Computed values

Task: estimate the r2SCAN+U and HSE06 result for Zr11VO24 (space group P1).
Answer: maximum squared thickness-shear coupling factor 0.6 %, highest e31,f under substrate clamping 0.37 C/m2 and energy-harvesting figure of merit FOM_max 0.74 GPa